Relaxed structures from a DFT study of a Si vacancy near the interface of Si2N2O on Si(001)

They can include metastable forms and reference structures, such as a clean host or a free molecule. Learned potentials proposed many of the starting structures, and made any amorphous part.

A periodic cell (H16N100O50Si321, charge -2), relaxed in HSE06:
487
Lattice="11.5491 11.5491 0 -11.5491 11.5491 0 -0.0578 0.2343 28.0609" pbc="T T T"
O -4.213 7.505 0.097
O 7.338 7.493 0.097
N -0.219 0.248 0.177
N -0.221 11.783 0.169
N -8.043 14.895 0.373
N 3.512 14.881 0.375
Si -2.038 3.927 0.748
Si -5.016 11.516 0.693
Si 6.556 11.528 0.7
Si -2.04 15.469 0.739
Si -5.671 7.647 0.873
Si 5.881 7.65 0.872
Si 1.361 7.771 0.92
Si -10.169 11.903 0.919
Si 1.383 11.885 0.901
Si 1.361 19.325 0.917
Si -1.075 7.817 1.027
Si -1.846 11.66 0.99
Si 9.711 11.678 1.002
Si -6.45 15.257 0.958
Si 5.105 15.254 0.958
Si -1.076 19.374 1.027
Si 2.085 15.574 1.149
Si 2.082 4.035 1.155
Si -1.919 5.88 2.12
Si -5.595 9.667 2.109
Si 5.967 9.674 2.105
Si -9.657 9.824 2.055
Si 1.895 9.815 2.053
Si -1.925 17.43 2.104
Si 5.581 5.73 2.208
Si -5.754 13.383 2.158
Si 5.844 13.395 2.166
Si 5.59 17.275 2.209
Si -2.005 2.09 2.289
Si -1.791 9.694 2.272
Si -2.018 13.621 2.263
Si -1.788 21.254 2.274
Si 1.665 2.113 2.444
Si 1.918 5.993 2.387
Si 1.678 13.64 2.42
Si 1.921 17.538 2.373
Si -7.659 9.791 3.397
Si 3.903 9.779 3.385
Si -3.904 5.83 3.478
Si 3.812 13.482 3.503
Si -3.906 17.384 3.465
Si -0.07 5.802 3.639
Si -3.769 9.635 3.582
Si 7.789 9.653 3.589
Si 0.094 9.756 3.637
Si -7.769 13.525 3.553
Si -3.921 13.558 3.606
Si -0.072 17.344 3.615
Si 0.094 21.329 3.64
Si 3.824 5.955 3.714
Si 7.66 13.601 3.659
Si 3.823 17.5 3.703
Si -0.182 2.102 3.8
Si -0.183 13.604 3.753
Si -3.863 7.722 4.927
Si -7.689 7.923 4.928
Si 3.862 7.924 4.925
Si -7.736 11.629 4.916
Si -3.854 11.6 4.92
Si 3.828 11.61 4.899
Si 7.712 11.619 4.941
Si 3.837 15.448 4.878
Si -3.881 15.504 4.911
Si -3.864 19.281 4.927
Si -0.015 19.34 4.93
Si -0.034 0.114 5.037
Si -3.817 4.007 4.996
Si 3.775 3.953 4.964
Si -0.012 7.787 4.961
Si -0.036 11.64 5.025
Si -0.069 4.006 5.131
Si -0.07 15.51 5.059
Si -5.784 7.814 6.306
Si -1.961 7.764 6.329
Si 1.944 7.804 6.303
Si 5.768 7.814 6.306
Si -5.796 11.624 6.269
Si -1.975 11.608 6.341
Si 1.926 11.63 6.309
Si 5.759 11.623 6.27
Si -9.635 11.685 6.336
Si -5.809 15.502 6.263
Si -2.006 15.502 6.348
Si 1.931 15.46 6.282
Si 5.747 15.501 6.261
Si -1.942 19.331 6.313
Si 1.919 19.367 6.289
Si 1.876 4.065 6.436
Si 9.59 11.66 6.372
Si -1.945 4.103 6.501
Si 5.737 5.85 7.644
Si -5.795 13.571 7.623
Si 5.764 13.571 7.623
Si 1.933 17.395 7.618
Si 5.723 17.399 7.642
Si -1.942 2.077 7.709
Si 1.897 2.08 7.695
Si -9.658 9.74 7.671
Si -5.783 9.731 7.674
Si -1.949 9.693 7.685
Si 1.86 9.713 7.663
Si 5.752 9.731 7.674
Si 9.58 9.717 7.699
Si -1.965 13.553 7.667
Si 1.92 13.554 7.654
Si -1.962 17.41 7.696
Si -1.825 6.033 7.937
Si 1.785 6.024 7.861
Si 3.825 5.837 9.003
Si -3.91 5.854 9.013
Si -0.031 9.392 9.035
Si -7.721 9.725 9.024
Si 3.807 9.696 9.015
Si -3.891 13.548 9.016
Si -0.019 13.477 8.998
Si -7.709 13.595 9.01
Si 3.844 13.565 8.998
Si 7.663 13.578 9.028
Si 0.007 17.348 8.988
Si -3.898 17.386 9.03
Si 3.814 17.37 9.016
Si -0.022 21.299 9.04
Si -0.019 2.192 9.072
Si -3.878 9.7 9.05
Si 7.654 9.73 9.059
Si -0.042 6.734 9.715
Si 3.823 7.739 10.345
Si -0.019 11.478 10.282
Si 0.003 19.291 10.316
Si 3.82 19.306 10.331
Si -0.019 0.193 10.366
Si 3.797 3.928 10.427
Si -0.014 4.2 10.429
Si -3.907 7.746 10.375
Si 7.644 7.767 10.36
Si -3.882 11.647 10.398
Si -7.713 11.685 10.369
Si 3.826 11.654 10.358
Si 7.659 11.677 10.41
Si -3.891 15.446 10.411
Si -0.008 15.409 10.38
Si 3.814 15.448 10.414
Si 7.673 15.475 10.421
Si -1.799 7.529 11.401
Si 1.764 7.558 11.453
Si -1.934 19.265 11.631
Si -5.836 7.722 11.704
Si 5.72 7.723 11.706
Si -1.908 11.576 11.686
Si 1.881 11.627 11.684
Si -9.639 11.712 11.725
Si 9.615 11.653 11.729
Si 1.913 19.296 11.689
Si -1.923 3.879 11.781
Si 1.868 3.887 11.831
Si -5.815 11.666 11.765
Si 5.719 11.666 11.764
Si -5.824 15.427 11.785
Si -1.935 15.408 11.75
Si 1.886 15.412 11.802
Si 5.736 15.427 11.783
Si -1.862 9.495 12.789
Si 1.85 9.575 12.798
Si -9.642 9.732 12.944
Si -1.923 21.194 12.938
Si -1.996 5.85 13.039
Si -5.845 9.664 12.983
Si 5.69 9.665 12.983
Si -1.971 17.383 13.043
Si 1.938 5.864 13.091
Si -1.884 13.47 13.14
Si -5.803 17.359 13.109
Si 1.914 17.394 13.099
Si 5.739 17.358 13.108
Si -5.826 13.548 13.244
Si 1.875 13.482 13.223
Si 5.715 13.549 13.242
Si 9.647 13.517 13.182
Si -9.656 13.533 13.264
Si -3.821 9.471 14.116
Si 7.666 9.534 14.196
Si 0.001 9.764 14.201
Si 3.711 9.625 14.253
Si -7.772 9.685 14.33
Si 0.001 21.362 14.272
Si -0.056 5.971 14.355
Si -0.058 17.522 14.379
Si -3.878 5.762 14.457
Si 3.848 5.785 14.499
Si -3.805 13.45 14.498
Si 7.723 13.472 14.522
Si -3.871 17.307 14.451
Si 3.843 17.331 14.495
Si -0.034 2.025 14.686
Si -7.755 13.517 14.702
Si 3.772 13.498 14.675
Si -0.035 13.553 14.663
Si -3.858 11.302 15.528
Si -0.022 7.974 15.64
Si 7.653 11.352 15.59
Si -3.945 7.731 15.708
Si 3.772 7.783 15.704
Si -3.948 19.283 15.716
Si 3.773 19.336 15.708
Si -0.023 19.532 15.657
Si 0 4.182 15.833
Si 3.767 11.382 15.843
Si -0.001 15.712 15.83
Si -3.742 3.878 15.888
Si -7.742 11.424 15.903
Si -0.107 11.44 15.886
Si -3.73 15.411 15.877
Si -0.107 23.029 15.936
Si 3.81 3.987 16.071
Si 3.797 15.521 16.061
Si -1.991 8.206 16.889
Si -5.68 10.658 16.856
Si 5.824 10.666 16.866
Si -1.998 19.762 16.899
Si -5.891 8.155 17.035
Si 5.649 8.159 17.037
Si 1.848 7.848 17.065
Si -2.174 11.093 17.131
Si 1.852 19.401 17.073
Si 1.826 11.078 17.233
Si 9.367 11.107 17.155
Si -5.654 15.197 17.208
Si 5.889 15.197 17.212
Si -1.821 4.415 17.297
Si 1.798 4.625 17.312
Si -9.714 11.09 17.252
Si -1.82 15.959 17.296
Si 1.796 16.173 17.308
N 1.686 6.287 18.021
N 1.905 9.428 17.973
N -2.445 9.575 18.033
N 9.102 9.579 18.043
O -2.26 12.522 17.984
O 9.291 12.537 18.004
N 1.685 17.835 18.019
N 1.909 20.981 17.978
N -5.462 13.72 18.245
H -1.503 3.35 18.27
N 6.08 13.723 18.252
H -1.495 14.894 18.267
Si -1.779 6.575 18.448
O -6.219 7.243 18.409
O 5.329 7.241 18.408
O 1.5 3.486 18.482
O 1.492 15.035 18.476
Si -1.779 18.125 18.451
N -9.606 12.194 18.604
N 1.944 12.192 18.583
N -5.245 16.216 18.612
N 6.294 16.217 18.616
Si -5.381 12.021 18.695
Si 6.15 12.025 18.706
N -3.283 7.151 19.086
N -3.281 18.698 19.092
Si 1.734 2.194 19.417
Si 5.505 5.959 19.407
Si 1.729 13.739 19.404
Si 5.499 17.51 19.409
Si -3.241 8.846 19.46
Si 8.305 8.845 19.468
Si -2.697 12.984 19.463
Si 8.844 12.994 19.479
Si -4.91 14.786 19.487
Si 6.632 14.789 19.494
N -0.526 7.033 19.636
N -6.682 11.198 19.577
N 4.86 11.201 19.599
N -0.525 18.586 19.634
Si 1.118 6.542 19.67
Si 1.663 9.44 19.675
Si -8.223 11.88 19.699
Si 3.317 11.877 19.695
Si 1.118 18.091 19.67
Si 1.668 20.991 19.68
H -3.637 6.673 19.907
O -4.724 9.382 19.928
O 6.823 9.383 19.934
N -4.05 12.012 19.861
N 7.49 12.016 19.867
N -3.306 14.543 19.944
H -3.634 18.22 19.914
N 4.113 5.119 19.993
O 0.09 9.64 20.032
N -8.176 13.586 19.969
N 3.367 13.586 19.959
N 8.234 14.55 19.957
N 4.105 16.671 19.992
O 0.096 21.193 20.039
N 2.112 7.896 20.333
N 2.113 19.444 20.333
O -1.426 12.706 20.429
O 10.116 12.713 20.443
N -9.007 10.613 20.606
N 2.528 10.617 20.602
Si -0.699 8.387 20.711
Si -6.03 10.01 20.736
Si 5.518 10.01 20.747
Si -7.429 14.952 20.655
Si 4.112 14.951 20.65
Si -0.697 19.939 20.713
N 1.346 5.304 20.779
O -5.291 6.464 20.82
O -5.838 14.651 20.83
O 5.701 14.652 20.834
N 1.341 16.852 20.779
O -5.289 18.014 20.819
N 0.807 2.483 20.933
N -2.314 8.795 20.928
N 0.807 14.028 20.925
N -2.312 20.344 20.934
Si 3.002 5.464 21.235
Si 2.998 17.013 21.237
N -6.816 8.59 21.428
N 4.732 8.589 21.432
Si -0.706 2.062 21.584
Si -4.059 11.882 21.577
Si 7.49 11.88 21.584
Si -0.705 13.604 21.574
Si -3.114 14.799 21.654
Si 8.429 14.801 21.667
O -1.511 3.486 21.775
Si 1.343 3.893 21.786
Si 3.079 8.124 21.796
O -1.505 15.03 21.764
Si 1.339 15.438 21.781
Si 3.082 19.674 21.796
N 3.061 3.871 21.873
N 3.056 15.417 21.87
N -5.531 11.142 21.979
N 6.023 11.135 21.992
H -3.858 4.426 22.113
Si -5.642 7.444 22.095
Si 5.907 7.443 22.097
H -3.85 15.977 22.094
O -0.038 8.171 22.184
O -0.037 19.72 22.185
Si -9.124 10.77 22.28
Si 2.423 10.769 22.277
N -2.848 10.975 22.337
N 8.705 10.974 22.342
N 3.071 6.576 22.506
Si -2.863 9.291 22.468
Si 8.687 9.291 22.474
N -3.511 13.314 22.471
N 8.037 13.312 22.479
N 3.07 18.125 22.506
N -4.376 8.465 22.731
N 7.175 8.462 22.735
O -10.465 11.435 22.833
O 1.083 11.434 22.831
O -7.937 11.707 22.755
O 3.614 11.703 22.75
N -8.968 9.245 22.979
N 2.578 9.245 22.978
N -0.798 1.416 23.205
Si -6.414 11.873 23.227
Si 5.135 11.868 23.233
N -0.799 12.963 23.198
N 0.797 4.26 23.434
Si -2.416 12.266 23.398
Si 9.135 12.265 23.404
N -6.391 13.584 23.39
N 5.16 13.58 23.391
H -5.517 14.089 23.405
H 6.035 14.083 23.404
N 0.797 15.804 23.432
N -6.165 6.391 23.469
N 5.385 6.389 23.468
H -4.749 8.787 23.623
H 6.8 8.783 23.626
Si -0.459 8.071 23.745
Si -0.459 19.618 23.746
Si 0.811 1.088 23.887
O -3.603 6.053 23.876
N -1.817 9.133 23.907
Si 0.81 12.637 23.883
O -3.603 17.593 23.875
N -1.815 20.681 23.913
Si 3.775 5.977 23.989
N -1.026 6.5 23.959
N -9.36 13.686 23.964
N 2.192 13.682 23.963
Si 3.776 17.525 23.988
N -1.025 18.046 23.956
Si -7.688 14.158 24.305
Si 3.864 14.156 24.305
N 3.487 4.321 24.441
Si -0.237 5.1 24.427
N 3.488 15.868 24.436
Si -0.236 16.646 24.425
Si -5.023 5.986 24.625
Si 2.184 9.348 24.635
Si -5.023 17.532 24.623
Si 2.185 20.895 24.636
Si 1.881 3.692 24.682
Si 1.883 15.237 24.677
Si -2.346 5.943 24.843
N 0.871 8.208 24.842
N -6.13 11.368 24.827
N 5.418 11.367 24.835
Si -2.345 17.487 24.841
N 0.872 19.754 24.842
H -9.795 10.68 24.928
H 1.753 10.684 24.927
N -3.021 11.585 24.905
N 8.533 11.585 24.911
N -1.676 4.36 25.037
N -1.675 15.905 25.033
H -6.338 10.43 25.139
H 5.208 10.43 25.15
Si -2.34 10.05 25.273
Si 9.214 10.05 25.28
O -5.009 16.049 25.271
O 6.546 16.051 25.271
N 3.207 6.801 25.402
O -10.987 12.26 25.447
O 0.555 12.263 25.442
N 3.206 18.345 25.404
O -8.11 9.302 25.738
O 3.437 9.306 25.738
O -5.114 7.15 25.764
O 6.44 7.15 25.76
N 0.694 5.516 25.862
Si 1.512 6.982 25.873
N 0.692 17.063 25.861
Si 1.511 18.528 25.873
N -7.428 13.634 25.974
N 4.128 13.636 25.973
O -3.461 9.204 26.104
O 8.094 9.203 26.112
Si -6.127 12.545 26.074
Si 5.43 12.549 26.079
N -4.68 13.522 26.143
N 6.877 13.526 26.142
O -2.644 18.24 26.249
N 1.636 3.241 26.347
O -2.649 6.693 26.251
O -1.139 10.5 26.279
N -1.754 13.297 26.332
N 9.804 13.303 26.33
N 1.64 14.788 26.343
O -1.134 22.053 26.286
Si -3.29 12.542 26.378
Si 8.268 12.548 26.38
Si -1.781 3.446 26.47
Si -0.573 12.033 26.546
Si -1.783 14.989 26.464
Si -3.853 7.727 26.608
Si 10.981 12.038 26.552
Si -4.666 15.182 26.624
Si 6.887 15.185 26.626
Si -3.849 19.273 26.607
Si 3.538 7.955 26.655
Si 3.537 19.501 26.654
Si -8.604 13.995 27.163
Si 2.948 13.987 27.159
Si 0.807 4.423 27.268
Si 0.808 15.966 27.264
N -3.167 3.89 27.391
N 1.979 7.67 27.393
N -3.169 15.439 27.383
N 1.976 19.22 27.391
O -6.099 11.695 27.471
O 5.462 11.714 27.485
O -5.75 15.769 27.623
O 5.798 15.772 27.62
N -0.754 4.003 27.711
O -6.852 8.025 27.74
O 4.703 8.034 27.735
H -1.544 8.179 27.677
N -0.753 15.545 27.705
H -1.545 19.742 27.677
O -9.143 12.584 27.818
O 2.406 12.57 27.797
N -3.413 11.861 28.015
N 8.153 11.873 28.02
